Calculated properties

Compound; Case; Theory; Remark; κ⊥ (static, perpendicular to c, fixed strain); Clamped static relative permittivity along the c axis
wurtzite AlN with Mg on 16.7% of the cation sites and Ta on 8.33% of the cation sites; (0001) film at +3% biaxial strain, one quasi-random Al36Mg8Ta4N48 cell; GGA-PBEsol; not checked against measurements; 9.63; 12.73
Be-doped wurtzite ZnO with Be on 25% of cation sites; (0001) film at 0% biaxial strain, one quasi-random Zn36Be12O48 cell; DFT-LDA; not checked against measurements; 8.70; 9.68
wurtzite AlN with Be on 25% of the cation sites and Hf on 25% of the cation sites; stress-free, one quasi-random Al24Be12Hf12N48 cell; r²SCAN; -; 11.06; 18.82
wz-AlN:Ca,Ge with 8.33% Ca and 8.33% Ge as percentages of all cation sites; stress-free, one quasi-random Al40Ca4Ge4N48 cell; r²SCAN; -; 8.44; 9.92
wz-Al0.67Sc0.33N:Mg,Ti with 8.33% Mg and 8.33% Ti as percentages of all cation sites; stress-free, one quasi-random Al24Sc16Ti4Mg4N48 cell; HSE; -; 9.88; 15.34
wurtzite AlN with Mg on 12.5% of the cation sites and Hf on 12.5% of the cation sites, with the dopants filling adjacent basal planes in turn; stress-free, Al36Mg6Hf6N48 cell; HSE; -; 8.65; 9.62
B4 GaN with 4.17% P occupancy of the anion site; stress-free, Ga48P2N46 cell; HSE; not checked against measurements; 9.56; 10.72
Y-doped wurtzite GaN with Y on 33.3% of cation sites; (0001) film at 0% biaxial strain, one quasi-random Ga32Y16N48 cell; r²SCAN; not checked against measurements; 11.66; 15.17
wz-GaN:Sr,Sn with 12.5% Sr and 12.5% Sn as percentages of all cation sites; stress-free, one quasi-random Ga36Sr6Sn6N48 cell; r²SCAN; "not checked against measurements; the gap is narrow, which makes responses unsure"; 11.54; 12.56
Lu-doped wurtzite GaN with Lu on 16.7% of cation sites; stress-free, one quasi-random Ga40Lu8N48 cell; GGA-PBEsol; not checked against measurements; 10.64; 12.34
Sc-doped wurtzite GaN with Sc on 25% of cation sites; (0001) film at +1% biaxial strain, one quasi-random Ga36Sc12N48 cell; DFT-LDA; not checked against measurements; 10.89; 13.43
wz-AlN:B,Gd with 12.5% B and 12.5% Gd as percentages of all cation sites; stress-free, one quasi-random Al36B6Gd6N48 cell; DFT-LDA; -; 10.49; 11.98
wurtzite AlN with Ca on 6.25% of the cation sites and compensating vacancies on 2.08% of the N sites; stress-free, one quasi-random Al45Ca3N47 cell; DFT-LDA; -; 8.72; 11.44
wz-GaN:Mg,Ge with 25% Mg and 25% Ge as percentages of all cation sites; stress-free, one quasi-random Ga24Mg12Ge12N48 cell; HSE; not checked against measurements; 9.33; 10.23
wz-AlN:Mg,Ge with 12.5% Mg and 12.5% Ge as percentages of all cation sites; stress-free, one quasi-random Al36Mg6Ge6N48 cell; DFT-LDA; -; 8.49; 9.87
wz-AlN:Mg,Hf with 8.33% Mg and 8.33% Hf as percentages of all cation sites; (0001) film at +3% biaxial strain, one quasi-random Al40Mg4Hf4N48 cell; r²SCAN+rVV10; not checked against measurements; 8.86; 12.03
wz-GaN:Li,Nb with 12.5% Li and 12.5% Nb as percentages of all cation sites; stress-free, one quasi-random Ga36Li6Nb6N48 cell; r²SCAN+rVV10; "not checked against measurements; the gap is narrow, which makes responses unsure"; 12.26; 27.50
wz-ZnO:Na,Y with 8.33% Na and 8.33% Y as percentages of all cation sites; stress-free, one quasi-random Zn40Na4Y4O48 cell; r²SCAN+rVV10; not checked against measurements; 9.14; 11.32
Ga-doped wurtzite AlN with Ga on 66.7% of cation sites; stress-free, one quasi-random Ga32Al16N48 cell; r²SCAN+rVV10; -; 8.90; 9.96
cation-deficient wurtzite ZnO with 2.08% of cation sites vacant to compensate Ti on 2.08% of cation sites; stress-free, one quasi-random Zn46TiO48 cell; r²SCAN+rVV10; not checked against measurements; 8.92; 9.95
wz-ZnO:Li,In with 8.33% Li and 8.33% In as percentages of all cation sites; stress-free, one quasi-random Zn40Li4In4O48 cell; r²SCAN+rVV10; not checked against measurements; 9.17; 10.95
wurtzite AlN with Mg on 16.7% of the cation sites and Hf on 16.7% of the cation sites; (0001) film at -2% biaxial strain, one quasi-random Al32Mg8Hf8N48 cell; r²SCAN+rVV10; not checked against measurements; 8.74; 10.98
Mg-doped wurtzite ZnO with Mg on 33.3% of cation sites; stress-free, one quasi-random Zn32Mg16O48 cell; DFT-LDA; not checked against measurements; 7.56; 8.49
wz-GaN:Sr,Ti with 8.33% Sr and 8.33% Ti as percentages of all cation sites; stress-free, one quasi-random Ga40Sr4Ti4N48 cell; DFT-LDA; not checked against measurements; 11.44; 13.56